## elementary step HCOOH* ⟶ HCOO* + H* on a Ru(0001) surface precovered with 2,4-dimethylpentadienyl (C7H11) at 1.3 nm⁻², 1.59 nm² cell, dmpd: 2,4-dimethylpentadienyl
rev-vdW-DF2 results
breaking O-H bond distance at the TS: 1.34 Å
absolute value of the transition-state imaginary frequency, frozen slab: 1048 1/cm
net charge on the adsorbate at the saddle point (Bader partitioning): -0.42 e
ZPE correction to Ea,fwd: -0.18 eV

## bare Ir(111), C atom (in C11H10Co2O5; bonded to 2 C and 2 Co) of the adsorbed product of the step CCTBA → CO* + C11H10Co2O5* (CCTBA dissociates at its Co-C bond), coverage 0.98 per nm²
r2SCAN+rVV10 results
remark: the product may have lower forms
shortest C-C bond distance: 1.33 Å
longest C-C bond distance: 1.51 Å
C-Co bond distance: 1.99 Å
height z (z = 0 at the top heavy atom of the adsorbate-free surface): 3.9 Å

## TiN(111), with a full layer of NH in the places of the next N, reaction N-H* + TiF4 → N-TiF3* + HF (first ligand exchange), 0.93 nm² slab cell
transition-state theory on rev-vdW-DF2//r2SCAN+rVV10 results
remark: r2SCAN+rVV10 missed its lab check on barriers; a higher saddle may lie on the way; the products lie above the transition state; the saddle covers only a later part of the step
log10 r (r in s⁻¹ per free site), from the gas phase at 1 Torr and 300 °C: 4.1
log10 r (r in s⁻¹ per free site), from the gas phase at 1 Torr and 400 °C: 3.6
log10 of the rate constant in s⁻¹ from the start of the path at 100 °C: 5.3
log10 of the rate constant in s⁻¹ from the start of the path at 200 °C: 6.9
log10 of the rate constant in s⁻¹ from the start of the path at 300 °C: 8.0
log10 of the rate constant in s⁻¹ from the start of the path at 400 °C: 8.7

## Ce-doped cubic SrTiO₃ (Pm-3m) with 3.7% of the Ti sites substituted (6.2×10²⁰ cm⁻³), periodic dopants in charge state q = 0, undoped lattice parameters from r2SCAN, w/o SOC
r²SCAN results
remark: not checked against measurements; forms that distort the whole host were lower
shift with doping of the lowest-lying state of the split conduction band minimum (CBM): 0.026 eV
unfolded spectral weight of the lowest component of the split conduction band minimum: 83 %
energy of the second-lowest split conduction-band-edge level in the doped crystal relative to the undoped edge: 0.332 eV
spectral weight of the second-lowest sublevel of the split CBM: 15 %

## Al₂Pt [Fm3̄m, no. 225], Hf impurity, chemical potentials bounded by the elemental phases or spontaneous vacancy formation, competing compounds not considered
PBEsol on r2SCAN geometries results
remark: the same calculation in r2SCAN missed its lab check
activation energy for Al-vacancy-mediated diffusion at equilibrium under Pt-rich conditions, referenced to the most stable site: 2.01 eV
Al-rich equilibrium activation enthalpy of diffusion via V_Al, with its most stable site as the zero of energy: 3.31 eV

## reaction TiCpCl3* → TiCpCl2* + Cl* on Si-terminated C54-TiSi2(111) precovered with 8.8 Si per nm², simulation cell of 1.36 nm² in the surface plane
optB88-vdW//rev-vdW-DF2 results
remark: the same calculation in rev-vdW-DF2 missed its lab check on clean surfaces' barriers
Ea from the adsorbed reactant: 0.36 eV
saddle-point energy with respect to the gaseous reactant: -0.36 eV
transition-state energy relative to that on the clean surface, both referenced to the gas phase: -0.18 eV

## pristine Rh(111), ordered monolayer of the thiol C12H10S (R-SH → RS* + ½ H2, R = biphenyl-4-yl), 3.22 molecules per square nanometre, with 1 in the computational cell
optB88-vdW on rev-vdW-DF2 geometries results
remark: not checked against measurements
grafting energy per molecule from the vapour onto the ungrafted surface (favourable when negative): -2.80 eV

## the aqueous cleavage of the Si-Si bond of Si(OH)-Si at a corner of a ten-atom cage cut from silicon and capped with H, as on a (111) face (a cluster model of silicon) by OH⁻, 3 further explicit waters, etchant at 1 mol/L, associative path
LC-ωPBE-D3(BJ)/SMD//B3LYP-D4 results
remark: this method missed its lab check
effective activation Gibbs energy at 25 °C (maximum rise above the lowest preceding minimum, reactants included): 63.1 kJ/mol
log10 of the per-bond transition state theory rate in s⁻¹ at 25 °C in 1 M etchant: 1.7